DFT results

Crystal  Symmetry  System  Method  Remark  Result
Ti5Ge3  P63/mcm  +1% biaxial strain in the (0001) plane  DFT (LDA)  -  density of states N(E) averaged over approximately E_F ± 0.4 eV 0.731 states/eV per atom
TaNb2WO8  No. 35  -  DFT (LDA)  -  density of states N(E) averaged over approximately E_F ± 0.4 eV 0.421 states/eV per atom
Mg2Ni  C2/m  at 20 GPa  DFT-PBEsol  -  density of states N(E) averaged over approximately E_F ± 0.4 eV 0.340 states/eV per atom; enthalpy difference with respect to the P6222 structure 511.3 meV per atom
Pb2Si6C7Ge  No. 156  (0001)-plane biaxial strain: -1.2%  GFN1-xTB (tight binding)  -  density of states N(E) averaged over approximately E_F ± 0.4 eV 0.234 states/eV per atom; energy relative to the unstrained structure 4.053 meV per atom; ⟨σ_∥⟩ (tension positive) -4.024 GPa
Sr3TiMoO7  I4mm  -1.6% uniaxial strain along [100]  DFT-PBEsol  -  density of states N(E) averaged over approximately E_F ± 0.4 eV 0.206 states/eV per atom; energy relative to the unstrained structure 3.182 meV per atom; uniaxial stress (+ tensile, − compressive) -4.909 GPa
Sc2Ge3Te6  R3m  +2% biaxial strain in the (0001) plane, other dimensions held  rVV10  -  density of states N(E) averaged over approximately E_F ± 0.4 eV 0.267 states/eV per atom
Bi7AsSe4  No. 156  -  r2SCAN+rVV10  -  density of states N(E) averaged over approximately E_F ± 0.4 eV 0.364 states/eV per atom
TaPI  No. 187  P-6m2 chemical order, 30% hetero-pairs  PBE+D3(BJ)  -  density of states N(E) averaged over approximately E_F ± 0.4 eV 0.598 states/eV per atom
TiNb  No. 65  -  DFT-PBEsol  -  density of states N(E) averaged over approximately E_F ± 0.4 eV 1.618 states/eV per atom
Ti2TaCu6Pt3  No. 25  -  DFT-r2SCAN  -  density of states N(E) averaged over approximately E_F ± 0.4 eV 1.000 states/eV per atom
Ba3LaSi8  No. 65  -  DFT-r2SCAN  -  density of states N(E) averaged over approximately E_F ± 0.4 eV 0.509 states/eV per atom
TiMn2  No. 194  -  DFT-PBE  -  density of states N(E) averaged over approximately E_F ± 0.4 eV 1.334 states/eV per atom; highest spin moment of any atom 0.005 μB; spin polarization near the Fermi level 1.33 %
FeCo2Pt  No. 8  +1.5% [001] uniaxial strain  DFT-PBEsol  -  density of states N(E) averaged over approximately E_F ± 0.4 eV 1.078 states/eV per atom; spin polarization near the Fermi level -60.84 %; highest spin moment of any atom 2.864 μB
PbSi7C4Ge4  P3m1  -  DFT-PBEsol  -  density of states N(E) averaged over approximately E_F ± 0.4 eV 0.159 states/eV per atom
Ti8C5  No. 166  -  DFT-r2SCAN  -  density of states N(E) averaged over approximately E_F ± 0.4 eV 0.457 states/eV per atom
Hf2SSeTe2  No. 8  -  PBE+D3(BJ)  -  density of states N(E) averaged over approximately E_F ± 0.4 eV 0.202 states/eV per atom
TeSe  No. 123  -  DFT (LDA)  -  density of states N(E) averaged over approximately E_F ± 0.4 eV 0.605 states/eV per atom
iron(II) selenide  No. 166  -  DFT-PBEsol  -  density of states N(E) averaged over approximately E_F ± 0.4 eV 0.768 states/eV per atom; highest spin moment of any atom 2.739 μB
YTiZr2  No. 156  -  DFT-r2SCAN  -  density of states N(E) averaged over approximately E_F ± 0.4 eV 1.155 states/eV per atom
Pt2Co3AgAl6  P-3m1  -  DFT-PBEsol  -  density of states N(E) averaged over approximately E_F ± 0.4 eV 0.511 states/eV per atom; spin polarization near the Fermi level -4.84 %; highest spin moment of any atom 0.896 μB
tungsten trisulphide  No. 191  -  DFT-PBE  doubtful  density of states N(E) averaged over approximately E_F ± 0.4 eV 0.573 states/eV per atom
Pt7Si4  No. 44  under an applied pressure of 2 GPa  optB88-vdW  -  density of states N(E) averaged over approximately E_F ± 0.4 eV 0.342 states/eV per atom
ZrNiSi4  P2/c  -  DFT-PBEsol  -  density of states N(E) averaged over approximately E_F ± 0.4 eV 0.303 states/eV per atom
WMoN2  No. 156  -  DFT (LDA)  -  density of states N(E) averaged over approximately E_F ± 0.4 eV 0.699 states/eV per atom
Pb3C2Ge  No. 36  under an applied pressure of 8 GPa  DFT-PBE  -  density of states N(E) averaged over approximately E_F ± 0.4 eV 0.319 states/eV per atom
lithium vanadium disulfide  No. 12  -  DFT-PBEsol  -  density of states N(E) averaged over approximately E_F ± 0.4 eV 0.554 states/eV per atom; highest spin moment of any atom 1.019 μB
Hf3TiS8  No. 65  -  DFT (LDA)  doubtful  density of states N(E) averaged over approximately E_F ± 0.4 eV 0.399 states/eV per atom
GeSi5C5Sn  P3m1  -  revTPSS  -  density of states N(E) averaged over approximately E_F ± 0.4 eV 0.121 states/eV per atom
NiCo2PtAl2  No. 115  -  DFT (LDA)  -  density of states N(E) averaged over approximately E_F ± 0.4 eV 1.190 states/eV per atom; spin polarization near the Fermi level -61.52 %; highest spin moment of any atom 1.703 μB
In5Sn7  I4mm  -  LAK  -  density of states N(E) averaged over approximately E_F ± 0.4 eV 0.483 states/eV per atom
BaSr2Ge3O9  No. 123  (110)-plane biaxial strain: +4.5%  DFT-r2SCAN  -  density of states N(E) averaged over approximately E_F ± 0.4 eV 0.179 states/eV per atom; energy relative to the unstrained structure 52.26 meV per atom; ⟨σ_∥⟩ (tension positive) 15.29 GPa
Ru2PtAg  No. 156  (0001)-plane biaxial strain: +3%  DFT-PBEsol  -  density of states N(E) averaged over approximately E_F ± 0.4 eV 0.738 states/eV per atom; ⟨σ_∥⟩ (tension positive) 12.94 GPa